Calculated properties

## YTi₄N₆ in Cmcm, orthorhombic
DFT-r2SCAN results
reflectance (450 nm): 40 %
reflectance (550 nm): 32 %
reflectance (633 nm): 28 %
reflectance (650 nm): 27 %

## Ca₃YZr₂N₆ in C2/m, monoclinic
DFT-r2SCAN results
reflectance (450 nm): 22 %
reflectance (550 nm): 30 %
reflectance (633 nm): 27 %
reflectance (650 nm): 26 %

## Pt₃CuZn in C2/c, monoclinic
DFT-r2SCAN results
reflectance (450 nm): 59 %
reflectance (550 nm): 62 %
reflectance (633 nm): 63 %
reflectance (650 nm): 64 %

## Ca₅Ag₄Ge in P4/mmm, tetragonal
DFT-r2SCAN results
reflectance (450 nm): 49 %
reflectance (550 nm): 59 %
reflectance (633 nm): 66 %
reflectance (650 nm): 68 %

## Ta₂Se in C2/m, monoclinic
DFT-r2SCAN results
reflectance (450 nm): 47 %
reflectance (550 nm): 50 %
reflectance (633 nm): 52 %
reflectance (650 nm): 53 %

## TiCoNiGe in F4̄3m, cubic
DFT-r2SCAN results
reflectance (450 nm): 48 %
reflectance (550 nm): 46 %
reflectance (633 nm): 40 %
reflectance (650 nm): 41 %

## BaCoZnP in P4/nmm, tetragonal
r²SCAN+rVV10 results
reflectance (450 nm): 50 %
reflectance (550 nm): 48 %
reflectance (633 nm): 59 %
reflectance (650 nm): 60 %

## KThPt₂Sb₂ in P3̄m1, trigonal
r²SCAN+rVV10 results
reflectance (450 nm): 26 %
reflectance (550 nm): 42 %
reflectance (633 nm): 52 %
reflectance (650 nm): 51 %

## La₂PdGe₃ in Fmmm, orthorhombic
DFT-r2SCAN results
reflectance (450 nm): 45 %
reflectance (550 nm): 47 %
reflectance (633 nm): 48 %
reflectance (650 nm): 48 %

## Y₂PdPt in Pmn2₁, orthorhombic
DFT-r2SCAN results
reflectance (450 nm): 47 %
reflectance (550 nm): 45 %
reflectance (633 nm): 48 %
reflectance (650 nm): 48 %

## Zr₄AlC₂P in P6̄m2, hexagonal
DFT-r2SCAN results
reflectance (450 nm): 44 %
reflectance (550 nm): 44 %
reflectance (633 nm): 46 %
reflectance (650 nm): 47 %

## YRuBN in P4/nmm, tetragonal
DFT-r2SCAN results
reflectance (450 nm): 40 %
reflectance (550 nm): 46 %
reflectance (633 nm): 53 %
reflectance (650 nm): 54 %

## BaPd2Al3 in Cmcm
DFT-r2SCAN results
reflectance (450 nm): 50 %
reflectance (550 nm): 51 %
reflectance (633 nm): 55 %
reflectance (650 nm): 55 %

## ScAg₂ in I4/mmm, tetragonal
DFT-r2SCAN results
reflectance (450 nm): 40 %
reflectance (550 nm): 60 %
reflectance (633 nm): 49 %
reflectance (650 nm): 49 %

## MnRh5Ga4 in P4/mmm
DFT-r2SCAN results
reflectance (450 nm): 47 %
reflectance (550 nm): 50 %
reflectance (633 nm): 50 %
reflectance (650 nm): 50 %

## Ti2ZnN in R-3m
DFT-r2SCAN results
reflectance (450 nm): 47 %
reflectance (550 nm): 54 %
reflectance (633 nm): 57 %
reflectance (650 nm): 57 %